First-principles data

Calculations on v_Ni[0] (4-fold site) in CuNi₅Te₈ (copper nickel telluride) (I-4m2, tetragonal) (28-atom cell, chemical potentials of the pure elements) with r2SCAN+rVV10 yield a defect formation energy of 0.3 eV.
Calculations on a neutral Li interstitial in NaSrAs (F-43m) (24-atom cell) with DD-RSH-CAM yield a calculated widest gap near the Fermi level of 1.560 eV and a calculated gap between filled and empty levels of 0.000 eV.
Calculations on Va_C[0] (next to 3 Ta and 3 Ti) in VTiTaC₃ (vanadium titanium tantalum carbide) (P3m1, trigonal) (24 atoms per supercell) with r2SCAN+rVV10 yield a density of states within about 0.4 eV of the Fermi level of 0.383 states/eV per atom.
Calculations on P_S (site 1 of 2) in AuAgS₄ (gold silver sulfide) (P2/c, monoclinic) (site fraction 1/16) with r2SCAN+D3(BJ) (remark: doubtful: it includes the strain energy of another functional's geometry) yield a substitution energy of 0.7 eV.
Calculations on the (100) facet of Ti-In compound Ti₈In (I4/mmm, tetragonal) (d_slab = 8.9 Å) with GGA-PBEsol yield a work function of 3.4 eV.
With HSE, we obtain for the (010) surface of Sc4BBr3Cl2 (C2/m) (3.6 Å film) (remark: doubtful: it includes the strain energy of another functional's geometry) a surface energy of 0.7 J/m².
With GGA-PBEsol, we obtain for Ge_O (5-fold site) in AlO₃Y perovskite (site fraction 1/24) a substitution energy of 12.2 eV.
Calculations on Sb_P[0] (site 1 of 2) in Al₆As₃P₂Sb (Pm, monoclinic) (72 atoms per supercell) with HSE yield a calculated widest gap near the Fermi level of 1.307 eV and a calculated gap between filled and empty levels of 1.307 eV.